Within PBEsol+DMFT, a (110)-oriented surface of InRuSc [I4mm] (4.7 Å thick) is found to have a maximum dynamically screened moment of a d shell in the paramagnetic state of 0.139 μB, a highest instantaneous on-site magnetic moment of the d electrons of 1.489 μB and a quasiparticle mass enhancement of 1.108.

Within PBEsol+DMFT, the Hf_{Al} defect (12-fold site) in epsilon-Al8Fe5 (site fraction 1/16) is found to have a maximum dynamically screened moment of a d shell in the paramagnetic state of 1.255 μB and a highest instantaneous on-site magnetic moment of the d electrons of 2.048 μB.

Within PBEsol+DMFT, the Cr_{Hg} defect in wurtzite-stannite Cu2HgS4Si (site fraction 1/4) is found to have a maximum dynamically screened moment of a d shell in the paramagnetic state of 4.518 μB and a highest instantaneous on-site magnetic moment of the d electrons of 4.575 μB.

BFe2SiY [I4mm] was studied in PBEsol+DMFT, where its maximum dynamically screened moment of a d shell in the paramagnetic state equals 1.209 μB and its highest instantaneous on-site magnetic moment of the d electrons equals 2.064 μB.

Ru substituting for Cu in stannite Cu2CdSnSe4 [I-42m] (1 in 8) was studied in PBEsol+DMFT, where its maximum dynamically screened moment of a d shell in the paramagnetic state equals 1.927 μB and its highest instantaneous on-site magnetic moment of the d electrons equals 2.234 μB.

The Os_{Ru} defect in P2Ru4Y [P42/mnm] (site fraction 1/16) was studied in PBEsol+DMFT, where its maximum dynamically screened moment of a d shell in the paramagnetic state equals 0.137 μB and its highest instantaneous on-site magnetic moment of the d electrons equals 1.520 μB.

Co2Fe13Ir [P4/mmm] was studied in PBEsol+DMFT, where its maximum dynamically screened moment of a d shell in the paramagnetic state equals 2.184 μB and its highest instantaneous on-site magnetic moment of the d electrons equals 2.553 μB.

Within PBEsol+DMFT, Fe3Ge [Fm-3m] is found to have a maximum dynamically screened moment of a d shell in the paramagnetic state of 2.406 μB and a highest instantaneous on-site magnetic moment of the d electrons of 2.647 μB.

The neutral V_{Cr} defect in Cr2Te4Zn [Fd-3m] (28 atoms/cell) was studied in PBEsol+DMFT, where its maximum dynamically screened moment of a d shell in the paramagnetic state equals 3.431 μB and its highest instantaneous on-site magnetic moment of the d electrons equals 3.634 μB.

The (10-10) surface of Pd2NiTe6 [P-31m] (6.0 Å film) was studied in PBEsol+DMFT, where its maximum dynamically screened moment of a d shell in the paramagnetic state equals 0.048 μB, its highest instantaneous on-site magnetic moment of the d electrons equals 1.025 μB and its quasiparticle mass enhancement equals 1.038.

Within PBEsol+DMFT, Co5W [Pm] is found to have a maximum dynamically screened moment of a d shell in the paramagnetic state of 0.625 μB, a highest instantaneous on-site magnetic moment of the d electrons of 1.597 μB and a quasiparticle mass enhancement of 1.872.

Within PBEsol+DMFT, the S_{P} defect in PPt5Ti [P4/mmm] (site fraction 1/4) is found to have a maximum dynamically screened moment of a d shell in the paramagnetic state of 0.204 μB and a highest instantaneous on-site magnetic moment of the d electrons of 1.565 μB.

Within PBEsol+DMFT, the neutral V_{Mg} defect (site 1 of 2) in Mg4N8Nb3Zr [R-3m] (32 atoms/cell) is found to have a maximum dynamically screened moment of a d shell in the paramagnetic state of 0.104 μB and a highest instantaneous on-site magnetic moment of the d electrons of 1.538 μB.

The neutral Cr_{Al} defect in AlCrFeW [F-43m] (32 atoms/cell) was studied in PBEsol+DMFT, where its maximum dynamically screened moment of a d shell in the paramagnetic state equals 0.591 μB and its highest instantaneous on-site magnetic moment of the d electrons equals 2.009 μB.

Ir substituting for Co in TaCo2Al [Fm-3m] (1 in 16) was studied in PBEsol+DMFT, where its maximum dynamically screened moment of a d shell in the paramagnetic state equals 0.630 μB and its highest instantaneous on-site magnetic moment of the d electrons equals 1.478 μB.

Within PBEsol+DMFT, a (110)-oriented surface of N2VZr2 [C2/m] (4.1 Å thick) is found to have a maximum dynamically screened moment of a d shell in the paramagnetic state of 0.204 μB, a highest instantaneous on-site magnetic moment of the d electrons of 1.745 μB and a quasiparticle mass enhancement of 1.093.

Within PBEsol+DMFT, the Hf_{V} defect (site 1 of 2) in Se8SnV2Zr [P2/m] (site fraction 1/4) is found to have a maximum dynamically screened moment of a d shell in the paramagnetic state of 1.509 μB and a highest instantaneous on-site magnetic moment of the d electrons of 2.159 μB.

A (0001)-oriented surface of GaNi6Zn8 [R-3] (9.7 Å thick) was studied in PBEsol+DMFT, where its maximum dynamically screened moment of a d shell in the paramagnetic state equals 0.053 μB, its highest instantaneous on-site magnetic moment of the d electrons equals 0.901 μB and its quasiparticle mass enhancement equals 1.168.

BCo2RuZr [P4/mmm] was studied in PBEsol+DMFT, where its maximum dynamically screened moment of a d shell in the paramagnetic state equals 0.308 μB and its highest instantaneous on-site magnetic moment of the d electrons equals 1.454 μB.

The Mg_{Cu} defect (site 1 of 2) in Cu2O4SnZn [Pmm2] (site fraction 1/8) was studied in PBEsol+DMFT, where its maximum dynamically screened moment of a d shell in the paramagnetic state equals 0.832 μB and its highest instantaneous on-site magnetic moment of the d electrons equals 0.934 μB.

Within PBEsol+DMFT, L21 Co2MnSn is found to have a maximum dynamically screened moment of a d shell in the paramagnetic state of 3.559 μB and a highest instantaneous on-site magnetic moment of the d electrons of 3.708 μB.

Within PBEsol+DMFT, the Ge_{C} defect in H-phase AlCTi2 (site fraction 1/8) is found to have a maximum dynamically screened moment of a d shell in the paramagnetic state of 0.091 μB and a highest instantaneous on-site magnetic moment of the d electrons of 1.586 μB.

Within PBEsol+DMFT, the neutral V_{Zr} defect in MnPt2Zr [P4/mmm] (32 atoms/cell) is found to have a maximum dynamically screened moment of a d shell in the paramagnetic state of 3.634 μB and a highest instantaneous on-site magnetic moment of the d electrons of 3.773 μB.

Within PBEsol+DMFT, the Co_{Ni} defect in CuNiP2Sr [I-4m2] (site fraction 1/5) is found to have a maximum dynamically screened moment of a d shell in the paramagnetic state of 0.393 μB and a highest instantaneous on-site magnetic moment of the d electrons of 1.414 μB.

Within PBEsol+DMFT, the Te_{Cl} defect (site 2 of 2) in Cl2Ni [P63mc] (site fraction 1/16) is found to have a maximum dynamically screened moment of a d shell in the paramagnetic state of 1.882 μB and a highest instantaneous on-site magnetic moment of the d electrons of 1.915 μB.

A neutral O vacancy (site 5 of 8) in TiHf2NbO8 [Pmm2] (24-atom cell) was studied in PBEsol+DMFT, where its maximum dynamically screened moment of a d shell in the paramagnetic state equals 0.223 μB and its highest instantaneous on-site magnetic moment of the d electrons equals 1.503 μB.

Within PBEsol+DMFT, AgMnTiS4 [Imma] is found to have a maximum dynamically screened moment of a d shell in the paramagnetic state of 3.401 μB and a highest instantaneous on-site magnetic moment of the d electrons of 3.607 μB.

Within PBEsol+DMFT, BaLa2MnS5 [I4/mcm] (remark: not the ground state) is found to have a maximum dynamically screened moment of a d shell in the paramagnetic state of 4.557 μB and a highest instantaneous on-site magnetic moment of the d electrons of 4.606 μB.

Hf6Sb2V [P31m] was studied in PBEsol+DMFT, where its maximum dynamically screened moment of a d shell in the paramagnetic state equals 0.279 μB and its highest instantaneous on-site magnetic moment of the d electrons equals 1.891 μB.

A neutral Al-on-Ga antisite in Fe5GaAl2 [I4/mmm] (32-atom cell) was studied in PBEsol+DMFT, where its maximum dynamically screened moment of a d shell in the paramagnetic state equals 2.165 μB and its highest instantaneous on-site magnetic moment of the d electrons equals 2.504 μB.

Within PBEsol+DMFT, the Pt_{Au} defect in AuNiSb [F-43m] (site fraction 1/8) is found to have a maximum dynamically screened moment of a d shell in the paramagnetic state of 0.093 μB and a highest instantaneous on-site magnetic moment of the d electrons of 0.964 μB.

Within PBEsol+DMFT, a (110)-oriented surface of TaTi8 [I4/mmm] (6.1 Å thick) is found to have a maximum dynamically screened moment of a d shell in the paramagnetic state of 0.384 μB, a highest instantaneous on-site magnetic moment of the d electrons of 1.734 μB and a quasiparticle mass enhancement of 1.307.